Computed values

| Compound | Case | Functional | Remark | Result |
|---|---|---|---|---|
| splitting of N$_2$H$_4$* into 2 NH$_2$* on the ruthenium (0001) facet bearing an acetylacetonate (acac) adlayer of 1.9 ligands per nm² | 1.59 nm² cell, acac: acetylacetonate | harmonic transition-state theory on optB88-vdW//rev-vdW-DF2 | the same calculation in rev-vdW-DF2 missed its lab check on clean surfaces' barriers; any barrier to entering the layer is left out | log10 of the reactive sticking probability at 300 °C, assuming no blocking by the layer 0.0 |
| WF6 adsorbed on the fluorinated α-Al2O3(0001) surface with a bridging F density of 15.3 nm⁻² | coverage 0.73 per nm², intact | r2SCAN+rVV10 | - | surface distortion energy 0.00 eV; adsorbate strain energy (distortion/interaction analysis) 0.00 eV; interaction term of the adsorption energy, with adsorbate and surface in their deformed geometries -0.28 eV; nonlocal dispersion component of E_ads -0.21 eV |
| amorphous 4:1:1 indium-gallium-zinc oxide | hydroxyl's O at interstitial H (charge +1) | r2SCAN ΔSCF | a learned potential made the glass; without the cell's charged background, about 0.2 eV higher per unit of positive charge; some sites aren't minima in HSE06; some sites include a lasting rearrangement of the glass | O 1s BE shift vs. the defect-free film's O mean (average of 16 sites) 1.52 eV; O 1s BE shift vs. the defect-free film's O mean (lowest of 16 sites) 0.90 eV; highest of 16 site-resolved oxygen 1s binding-energy shifts, with the oxygen mean in the defect-free film taken as zero 2.37 eV; average O 1s binding energy shift of the 3 O atoms coordinated by 2 In, with respect to the O average in the defect-free film 1.14 eV; average O 1s BE shift for the 5 sites with 2 In and 1 Zn nearest neighbors (vs. the O mean in the defect-free film) 1.54 eV; average O 1s binding energy shift of the 5 O atoms coordinated by 3 In, with respect to the O average in the defect-free film 1.71 eV |
| the gas-phase reaction CH3CH2OH + cyclo[OSiH2OSiH2] → CH3CH2OSiH2OSiH2OH | second reactant: a molecular model of a siloxane ring of two Si; surface modeled: silica | transition-state theory with Eckart tunneling on ωB97M-V//ωB97X-D3(BJ) | not checked against measurements | log₁₀ of the rate coefficient in cm³ molecule⁻¹ s⁻¹ at 100 °C in the high-pressure limit -17.8; log₁₀ of the rate coefficient in cm³ molecule⁻¹ s⁻¹ at 200 °C in the high-pressure limit -17.1; log₁₀ of the rate coefficient in cm³ molecule⁻¹ s⁻¹ at 300 °C in the high-pressure limit -16.6; log₁₀ of the rate coefficient in cm³ molecule⁻¹ s⁻¹ at 400 °C in the high-pressure limit -16.3 |
| acac adlayer/CoSi2(110) (Co/Si termination) | 1.21 nm² cell, acac: acetylacetonate | rev-vdW-DF2 | the surface itself rearranges | WF at 4.1 per nm² 3.98 eV; average Bader charge per adsorbate at a coverage of 4.1 nm⁻² -0.89 e |
| InP (F-43m) with Si on 6.25% of the P sites (1.2×10²¹ cm⁻³) | periodic array of neutral dopants, at the undoped r2SCAN+rVV10 lattice, no spin-orbit coupling | TASK on r2SCAN geometries | not checked against measurements | distance of the Fermi level below the top of the valence band when as many holes are added to the undoped host's rigid bands 0.286 eV; Fermi-level DOS of the undoped crystal in the rigid-band approximation (RBA) at the same hole density p 6.8e+21 per eV per cm³ |
| an adatom of Ti on free-standing monolayer h-BN | - | r2SCAN+rVV10 with spin–orbit coupling | the electrons may not be bound; the conduction band edge is a weakly bound state; such values missed their lab check | E_c − ε(0/-) -0.15 eV |
| amorphous 2:1:1 indium-gallium-zinc oxide | O atom (bonded to 3 In; 2.82 Å from the defect) at an O vacancy holding one H (charge -1; as H on metal; the missing O was bonded to 3 In and 1 Zn; nearest metals In at 2.0 Å, In at 2.1 Å, Zn at 2.3 Å, In at 2.5 Å and Zn at 3.3 Å) | DFT-r2SCAN | not checked against measurements; a learned potential made the glass; it may ionize in a larger cell; metals trap two of the electrons, and in HSE06 such forms are almost never as stable as charge +1; includes a lasting rearrangement of the glass; without the cell's charged background, about 0.2 eV higher per unit of positive charge; with the core hole its sign may differ | initial-state O 1s core-level binding energy shift relative to the O average in the defect-free film -0.50 eV; initial-state O 1s core-level binding energy shift relative to the same atom in the defect-free structure 0.08 eV |
| gas-phase bond fission of AlCl(OH) yielding Al(OH) + Cl | - | ωB97M-V//ωB97X-D3(BJ) | not checked against measurements | 0 K bond dissociation energy 2.83 eV |
| the aqueous oxidation of the Si-Si bond of SiH2F-SiH3 (a cluster model of silicon) by H2O2 | 3 further explicit waters, etchant at 1 mol/L, multistep oxidation | ωB97M-V/SMD//B3LYP-D4 | this method missed its lab check | electronic energy of the reactant complex relative to the isolated reactants -27.6 kJ mol⁻¹; E_el(TS1) − E_el(separated reactants) for Si–O bond formation with 2 H transfers 1.9 kJ mol⁻¹; electronic energy of the adduct intermediate relative to the separated reactants -7.2 kJ mol⁻¹; electronic energy of the second transition state relative to the separated reactants (2 Si-O bonds form, Si-Si breaks, O-O breaks and 2 H transfers) 44.2 kJ/mol; product complex (PC) electronic energy relative to infinitely separated reactants -568.0 kJ mol⁻¹ |
| the reaction CH3N(CH)CH2* → CH3NCH2* + CH* on Al-terminated RuAl(100) | - | rev-vdW-DF2 | this method missed its lab check | activation barrier relative to the adsorbed reactant 1.01 eV |
| gas-phase reaction InMe3(NMe3) → InMe3 + NMe3 | - | a collision-limit estimate on r2SCAN-D4//PBE0-D3(BJ) | not checked against measurements | upper bound on log10(k∞/s⁻¹) at 200 °C 9.7; upper bound on log10(k∞/s⁻¹) at 300 °C 11.2; upper bound on log10(k∞/s⁻¹) at 400 °C 12.2 |
| ZnF2(110) with a single ZnF2 unit added | reaction Zn* + 2 F* + HCl(g) → ZnFCl(g) + HF(g) at the added Zn atom (originally bonded to 5 F), 1.65 nm² cell | rev-vdW-DF2//r2SCAN+rVV10 | r2SCAN+rVV10 missed its lab check on which materials etch | overall reaction energy per atom removed 1.17 eV |
| SiI3CH2CHCH2_ads → SiI2CH2CHCH2_ads + I_ads on silicon-terminated NiSi2(111) | - | r2SCAN+rVV10//rev-vdW-DF2 | the same calculation in rev-vdW-DF2 missed its lab check | activation barrier relative to the adsorbed reactant 0.61 eV; TS energy vs. gas-phase reactant -0.83 eV |
| gas-phase reaction SiH3(NsBu2) → SiH(NsBu2) + H2 | - | transition-state theory on CCSD(T)//PBE0-D3(BJ) | not checked against measurements | log10(k∞/s⁻¹) at 200 °C -14.9; log10(k∞/s⁻¹) at 300 °C -10.0; log10(k∞/s⁻¹) at 400 °C -6.5 |
| intact O2 molecule in the interstitial space of amorphous In–Ga–Zn oxide (In/Ga/Zn = 1/3/2) | charge -2, as a peroxide ion, with O bonded to Ga at 1.97 Å, Zn at 1.99 Å, and O bonded to Ga at 1.90 Å, Ga at 2.20 Å | DFT-r2SCAN | a learned potential made the glass | d_O–O 1.457 Å; highest defect-mode frequency in the harmonic, fixed-host approximation 939 cm⁻¹; mean q_Bader of that O -0.71 e |
| MoF adsorbed on the Si-terminated (10-11) surface of hexagonal MoSi2 | - | rev-vdW-DF2 | this method missed its lab check | formation energy referenced to solid Mo and gas-phase HF and H2 -0.80 eV |
| aqueous reaction with reactants H2O2 and Ge(OH)(GeH3)3 and products H2O and Ge(OOH)(GeH3)3 | undissociated molecules at 1 mol/L in pure water, no explicit solvent | DLPNO-CCSD(T)/CBS//B3LYP-D4 plus ωB97M-V/SMD solvation | checked against only a few measurements | G(products) − G(reactants) at 25 °C -0.5 kJ mol⁻¹ |
| neutral Se atom interacting with a neutral Pd atom in vacuum | lowest electronic state found, spin-unrestricted | scalar-relativistic LDA | the basis may hold a barely bound electron too tightly; unlike r2SCAN's | N↑ − N↓ at 0.35 Å separation 2 |
| amorphous In-Ga-O with In:Ga = 3:1 | In atom (bonded to 6 O; 2.45 Å from the defect) at interstitial H (charge -1; as H on metal; nearest metals Ga at 1.5 Å, In at 2.3 Å, In at 2.5 Å, In at 3.3 Å and Ga at 3.4 Å) | DFT-r2SCAN | not checked against measurements; a learned potential made the glass; usually not the lowest form at this charge; includes a lasting rearrangement of the glass; without the cell's charged background, about 0.2 eV higher per unit of positive charge; with the core hole its sign may differ | initial-state In 1s core-level binding energy shift relative to the In average in the defect-free film 0.25 eV; initial-state In 1s core-level binding energy shift relative to the same atom in the defect-free structure 0.02 eV |
| H2O impurity (one molecule, intact or as two OH) in underdense amorphous InGaZnO4 (4.75 g/cm³) | at a site beside a void where it rests at charge 0 as two hydroxyls, with O bonded to Zn at 2.03 Å, Zn at 2.07 Å, In at 2.20 Å, and O bonded to Zn at 1.95 Å, In at 2.19 Å | HISS | a learned potential made the glass; not checked against measurements, and a related check on crystals missed; one site in one model; includes a lasting rearrangement of the glass | energy of the dissociated state (two OH groups) relative to the molecular state -0.24 eV |
| ClF3 adsorbed on hydroxylated rutile SnO2(110), with 4.7 terminal OH and 4.7 bridging OH per nm² | coverage 0.78 per nm², intact | RPBE-D3//r2SCAN+rVV10 | not checked against measurements; depends on the slab's thickness; a bond of the surface opens | ΔE_ads (negative means binding) -0.72 eV |
| electron-induced heterolytic cleavage of gas-phase RuF into the Ru cation and the F anion | - | CCSD(T)//ωB97X-D3(BJ) | not checked against measurements; an atom's spin-orbit lowering may be too small | thermodynamic threshold (T = 0 K) 8.13 eV |
| Ni3Sn-type ZrNi3 | r2SCAN structure | PBEsol + Boltzmann transport with a constant mean free path | the same calculation in r2SCAN missed its lab check; so anisotropic that a polycrystal's value can lie far from the mean | Hall carrier concentration n_H at 295 K (from the magnitude of the mean R_H) 3.39 ×10²² cm⁻³; μ_H/λ at 295 K (mean free path λ in nm) 0.635 cm2/V·s |